We ran PBEsol + Landauer transport on the W-decorated (11-24)[1-100] symmetric tilt grain boundary in hcp Ru (occupying Ru lattice sites, 1.55 solutes per nm²) (remark: the same calculation in r2SCAN missed its lab check on pure metals' clean boundaries; may not be converged) and found that its solute-induced increase in specific grain boundary resistance is -0.004 fΩ m², its AR is 0.737 fΩ m², its mean electron reflectance is 56.4 % and its Landauer conductance per unit area is 0.7648 ×10¹⁵ S/m². When a Ga atom (bonded to 5 O at 1.87 to 2.04 Å) in amorphous InGaZnO4 (defect-free, quenched sample 6) is calculated with LAK on r²SCAN geometries (remark: such values missed their lab check; a learned potential made the glass), the ⁷¹Ga quadrupole coupling constant (C_Q) is -7.2 MHz. We ran transition-state theory on ωB97M-V//r²SCAN+rVV10 on the reaction Mo(NtBu)2(NMe2)* + H2 → MoH(NtBu)2* + HNMe2 on methylated amorphous SiO2 (a model of SiOCH), with 2.8 Si-CH3 and 1.4 OH per nm², carrying the product of O-H* + Mo(NtBu)2(NMe2)2 → O-Mo(NtBu)2(NMe2)* + HNMe2 (supercell area 1.45 nm², p$_{gas}$ = 10 Pa) (remark: not checked against measurements; one patch of a glass that a learned potential made; the reference surface relaxed to a lower form; the slab may have a lower form) and found that its Arrhenius activation energy of the reaction from the adsorbed state at 250 °C is 1.39 eV, its base-10 logarithm of the unimolecular rate constant from the adsorbed state in s⁻¹ at 250 °C is -2.8, its log10(k$_{rev}$/s⁻¹) at 250 °C is -3.2, its k$_{B}$ T² d ln k$_{des}$/dT for the gaseous product at 250 °C is 0.99 eV, its log10 of the rate coefficient for desorption of the gaseous product in s⁻¹ at 250 °C is 8.0 and its lg of the reactive collision probability at the surface at 250 °C is -15.9. When the Si adatom on the MnP-type NiSi(101) surface with Si termination (outermost atoms shifted to the lowest-energy configuration found without enlarging the as-cut cell) is calculated with GGA-PBEsol (remark: not checked against measurements; this form of the face wouldn't be stable in equilibrium), the effective formation energy (stoichiometric bulk reference, 300 °C) is -0.31 eV. We ran PBEsol at r²SCAN's lattice on interstitial N next to interstitial N in monoclinic HfO2 in P21/c (charge -1, Ci symmetry) and found that its N–N bond length at the defect is 1.165 angstrom. We ran ωB97M-V//ωB97X-D3(BJ) on the gas-phase dissociative electron attachment e⁻ + Ir(OAc)2 → Ir(OAc)⁻ (rearranged) + OAc (remark: not checked against measurements; a ground state's spin is unsure) and found that its thermochemical onset at 0 K is 3.37 eV. When the etch step *Ga + *AsH2 + HF(g) → *Ga-F + AsH3(g) (HF turning AsH2 into AsH3; once the site has reacted with 1 HF) on GaAs(110), with one OH on each top Ga and one H on each top As (in-plane supercell area: 1.35 nm2) is calculated with ωB97M-V//r²SCAN+rVV10 (remark: not checked against measurements; a surface atom is also pulled from its site; the surface is metastable, as it has a lower form), the energy of reaction between the separated reactants and the separated products is -0.24 eV and the reaction energy from the separated reactants to the adsorbed products, before desorption is 0.14 eV. When a C atom (in C5H5Ru; bonded to H, 2 C and Ru; one of 5 alike) of the adsorbed product of the step Si-H* + RuCp2 → Si-Ru(C5H5)* + CpH on Si(100)-(2×1) with two H atoms per dimer, one at each end (0.85 nm⁻² coverage) is calculated with HSE06 ΔSCF on r²SCAN+rVV10 geometries (remark: its lab check passed, but had no case like this; the product may have lower forms; less sure, as electrons probably drifted into a level that the hole pulls down), the E$_{B}$(C 1s) (adsorbate-free surface E$_{vac}$ = 0, calibrated to one experimental line) is 289.86 eV. When CaHfO$_{3}$ adopting a defect-pyrochlore lattice (P1 crystal, free of mechanical stress) is calculated with r²SCAN+rVV10 (remark: not checked against measurements; the defect-pyrochlore cell is probably only metastable; the defect-pyrochlore cell is partly reconstructed; the defect-pyrochlore cell's phonons weren't tested), the mean Ca–X distance (X = bonded atom) is 2.414 angstrom, the effective coordination number of Ca is 6.1, the mean Hf–X distance (X = bonded atom) is 2.093 angstrom and the effective coordination number of Hf is 5.9. We ran optB88-vdW//r²SCAN+rVV10 on the reaction BuSH → SBu* + H* (by S-H scission, opening one of the surface's Si-N bonds; BuSH = butanethiol) on β-Si$_{3}$N$_{4}$(0001) (surface groups per nm²: 6.0 Si-H, 6.0 NH) (1.50 nm² periodic slab model) (remark: r2SCAN+rVV10 missed its lab check on barriers; a lower path may exist) and found that its activation barrier relative to the adsorbed state is 1.91 eV and its transition-state energy referenced to the reactants at infinite separation is 1.23 eV. When the reaction 1/2 Co2(CO)8(g) + 4 SiH2I2(g) → CoSi2(s) + 2 SiI4(g) + 4 CO(g) + 4 H2(g) is calculated with r²SCAN+rVV10//rev-vdW-DF2 (remark: this method missed its lab check, putting depositions too far uphill), the ΔE$_{elec}$ of reaction is 1.67 eV, the free energy of reaction, ΔG$_{r}$, at 200 °C and a partial pressure of 1 bar for each gas is -1.67 eV, the free energy of reaction, ΔG$_{r}$, at 300 °C and a partial pressure of 1 bar for each gas is -2.29 eV and the free energy of reaction, ΔG$_{r}$, at 400 °C and a partial pressure of 1 bar for each gas is -2.92 eV. When a substrate-free layer, 1.05 nm thick, parallel to the (110) plane of cubic RuAl in Pm-3m, No. 221 (5 atomic layers thick, top surface covered by an ordered oxygen overlayer at 7.9 atoms nm⁻²) is calculated with PBEsol on rescaled r²SCAN geometries (remark: not checked against measurements), the oxygen adsorption energy ΔE$_{ads}$ per adatom (referenced to ½ O$_{2}$, negative if favorable, without zero-point correction) is -3.17 eV.